Within r2SCAN + SOC, the cesium gold iodide Cs5Au4I (P4/mmm) is found to have a valence spin splitting of 0.00 meV, a valence spin splitting coefficient α of 0.00 eV Å, a conduction spin splitting of 0.00 meV and a conduction spin splitting coefficient α of 0.00 eV Å.
NaGaTeS (I2_12_12_1) was studied in r2SCAN+rVV10 shifted to the HSE06 gap, where its onset of direct absorption at 1 per μm equals 3.14 eV, its calculated onset above band gap equals 0.13 eV, its onset of direct absorption at 10 per μm equals 3.76 eV, its direct absorption at 589 nm equals 0.00 per μm and its efficiency of an ideal solar cell 0.5 μm thick by direct absorption equals 3.3 %.
ytterbium oxychloride (R-3m) was studied in r2SCAN+rVV10, where its gap slope with pressure equals -9.4 meV/GPa, its calculated gap slope with log volume equals 0.34 eV, its calculated least direct gap slope with log volume equals 0.37 eV, its log moment slope with log volume equals 0.01 and its hydrostatic bulk modulus equals 35.7 GPa.
the titanium nickel palladium arsenide Ti3Ni2Pd2As4 (Pm) was studied in r2SCAN, where its states at the Fermi level equals 0.19 per eV per atom.
Within r2SCAN, the cesium sodium lanthanum fluoride Cs3Na2LaF9 (P-3m1) is found to have a formation energy of -3.12 eV per atom.
Within r2SCAN, the uranium scandium carbide USc2C3 (Immm) is found to have a nearest neighbours (U–C) of 2.33 Å and a nearest neighbours (Sc–C) of 2.37 Å.
the Nb-Mn-Al compound Nb4Mn5Al (P4/mmm) was studied in r2SCAN, where its formation energy equals -0.03 eV per atom.
the cesium cobalt hafnium sulfide CsCoHfS3 (P2_1/m) was studied in HSE06, where its calculated least direct gap equals 1.35 eV and its calculated band gap with spin-orbit coupling equals 1.23 eV.
1T-palladium diselenide (P-3m1) was studied in r2SCAN+rVV10, where its shear modulus equals 27.4 GPa, its Young's modulus equals 71.9 GPa, its Poisson ratio equals 0.31, its density equals 7.36 g/cm³, its hydrostatic bulk modulus equals 55.9 GPa and its universal anisotropy index equals 2.0. When PdSe2 (distorted pyrite-type orthorhombic, Pbca) is measured, the density is 6.77 g/cm³.
the barium nickel rhodium phosphide BaNiRhP2 (I-4m2) was studied in r2SCAN, where its mean Bader charge (Ba) equals 1.32 e, its mean Bader charge (Ni) equals 0.17 e, its mean Bader charge (Rh) equals -0.25 e and its mean Bader charge (P) equals -0.62 e.
Within HSE06, CeAsO3 (P2_1/m) is found to have a sizes of the largest moments within atomic spheres (Ce) of 0.96 μB.
Within r2SCAN, BiAuO3 (Pbcm) is found to have a bulk modulus of 89 GPa.
Within r2SCAN+rVV10, the cesium strontium holmium chloride CsSrHoCl6 (P312) is found to have a mean Bader charge (Cs) of 0.90 e, a mean Bader charge (Sr) of 1.63 e, a mean Bader charge (Ho) of 2.13 e and a mean Bader charge (Cl) of -0.78 e.
Within r2SCAN, the La-Mg-Cu compound La2MgCu (P4/mmm) is found to have a wavelength (dip in reflectance) of 520 nm and a reflectance (dip in reflectance) of 54 %.
Within r2SCAN+U, the barium hafnium molybdenum oxide Ba2HfMoO6 (I4/mmm) is found to have a bulk over shear modulus of 1.84, a longitudinal sound speed of 6.26 km/s, a transverse sound speed of 3.51 km/s, a mean sound speed of 3.91 km/s, a Debye temperature of 481 K and a minimum lattice thermal conductivity of 1.3 W/(m K).
Within r2SCAN+rVV10, the manganese aluminum telluride Mn3AlTe6 (Pm) is found to have a bulk modulus of 30 GPa.
Mg3Ti4(PO4)6 (P-1) was studied in r2SCAN+U, where its elastic constant (C11) equals 277 GPa, its elastic constant (C12) equals 62.6 GPa, its elastic constant (C13) equals 56.8 GPa, its elastic constant (C22) equals 199 GPa, its elastic constant (C23) equals 90.7 GPa and its elastic constant (C33) equals 168 GPa.
the scandium titanium oxide Sc2TiO5 (Cmcm) was studied in r2SCAN, where its mean electron effective mass equals 4.20 electron masses.
Th3P4-type Th3Sb4 was studied in r2SCAN+rVV10, where its shear modulus equals 46.7 GPa, its Young's modulus equals 118 GPa, its Poisson ratio equals 0.27, its density equals 9.39 g/cm³, its hydrostatic bulk modulus equals 84.7 GPa and its universal anisotropy index equals 0.05.
MgFeV(P2O7)2 (P1) was studied in HSE06, where its calculated band gap equals 2.99 eV.
Within r2SCAN+rVV10, Sr2Ca2SbAsO (I4mm) is found to have a mean Bader basin volume (Sr) of 20.8 Å³, a mean Bader basin volume (Ca) of 13.4 Å³, a mean Bader basin volume (Sb) of 51.4 Å³, a mean Bader basin volume (As) of 45.2 Å³ and a mean Bader basin volume (O) of 16.2 Å³.
the zirconium palladium arsenide ZrPd5As (P4/mmm) was studied in r2SCAN, where its mean Bader basin volume (Zr) equals 12.5 Å³, its mean Bader basin volume (Pd) equals 17.3 Å³ and its mean Bader basin volume (As) equals 15.2 Å³.
Within r2SCAN+rVV10, the yttrium bismuth telluride YBiTe3 (R3m) is found to have an electrons per atom (filled shells, Y 4d) of 1.9, an electrons per atom (filled shells, Bi 6s) of 2.0, a band centre from the valence band top (filled shells, Bi 6s) of -10.95 eV, an electrons per atom (filled shells, Bi 6p) of 2.6, an electrons per atom (filled shells, Te 5s) of 1.8 and a band centre from the valence band top (filled shells, Te 5s) of -10.53 eV.
the silver vanadium oxide AgV3O8 (P2_1/m) was studied in r2SCAN shifted to the HSE06 gap, where its refractive index at long wavelengths equals 2.42, its electronic permittivity equals 5.85, its refractive index at 589 nm equals 2.64, its birefringence at long wavelengths equals 0.276, its birefringence at 589 nm equals 0.387 and its onset of direct absorption at 1 per μm equals 2.32 eV.
Within r2SCAN+rVV10, the In-Bi compound In3Bi (P4/mmm) is found to have a band centre from the Fermi level (filled shells, Bi 6p) of -2.73 eV.
Within r2SCAN, hafnium oxysulfate (Pnma) is found to have a mean electron effective mass of 1.10 electron masses.
CoMoO4Cl (P4/nmm) was studied in r2SCAN+U+rVV10, where its electron density of states mass equals 9.0 m_e, its effective density of conduction states at 300 K equals 6.8e+20 per cm³, its distance to the next conduction band of its spin equals 0.00 eV, its hole mass equals 6.3 m_e, its hole density of states mass equals 7.5 m_e and its effective density of valence states at 300 K equals 5.1e+20 per cm³.
Within r2SCAN+U shifted to the HSE06 gap, the calcium cobalt hafnium oxide Ca2CoHfO6 (P2_1/c) is found to have an onset of direct absorption at 1 per μm of 2.88 eV, a calculated onset above band gap of 0.07 eV, an onset of direct absorption at 10 per μm of 3.03 eV, a direct absorption at 589 nm of 0.00 per μm and an efficiency of an ideal solar cell 0.5 μm thick by direct absorption of 6.2 %.
the barium rhodium oxide Ba2RhO4 (I4/mmm) was studied in r2SCAN, where its site moments (Rh) equals 0.59 μB.
the Sc-Ru-In compound ScRuIn (Cmcm) was studied in r2SCAN, where its reflectance (450 nm) equals 51 %, its reflectance (550 nm) equals 54 %, its reflectance (633 nm) equals 51 % and its reflectance (650 nm) equals 51 %.
Within r2SCAN, AgCNH2S2 (I-42d) is found to have an electrons per atom (filled shells, H 1s) of 0.5, a band centre from the valence band top (filled shells, H 1s) of -8.68 eV, an electrons per atom (filled shells, S 3p) of 4.4 and a band centre from the valence band top (filled shells, S 3p) of -2.64 eV.
Within r2SCAN+rVV10, TiSbSe3 (Pnma) is found to have a net magnetic moment of 0.20 μB per atom.